- zinc-blende CSi: DFT-PBEsol energy relative to the P63mc (form 1) structure 1.36 meV/atom
- wurtzite SZn, starting from the wurtzite structure: DFT-PBEsol (remark: doubtful: the k-mesh, or the interpolation on it, may be too coarse) energy relative to the P63mc (form 1) structure 1.53 meV/atom